First-principles data

compound & case & functional & remark & ΔE_ads of the pre-reaction complex (negative when bound) [eV] & E_rxn (non-interacting reactants to non-interacting products) [eV] & reaction energy from separated reactants to separated products at the most favorable site found [eV] & ΔE (separated reactants → adsorbed products, before desorption) [eV] & energy of desorption of the volatile reaction product [eV] \\
\hline
hydroxylated α-cristobalite SiO2(101) (single silanols, 4.9 OH/nm²) & reaction Y-O-H* + SiMe3(NMe2) → Y-O-SiMe3* + HNMe2 (next cycle's ligand exchange; following O-H* + YCp3 → O-Y(C5H5)2* + CpH and then O-Y(C5H5)2* + H2O → O-Y(C5H5)(OH)* + CpH and then O-Y(C5H5)(OH)* + H2O → O-Y(OH)2* + CpH; the grafted Y is bonded to three O and one OH of the surface), 1.63 nm² surface cell & r2SCAN+rVV10 & not checked against measurements; a surface group had already gained or lost an atom, unlike in the equation; the reference surface relaxed to a lower form; the starting fragment isn't quite the equation's & -0.87 & -0.98 & -1.03 & -1.33 & 0.35 \\